With ωB97X-D3(BJ), we obtain for gaseous InBr3(C2H4)⁻ (doublet, anion of: tribromo(ethylene)indium) a largest Br-In-C2H4 angle of 128 degrees.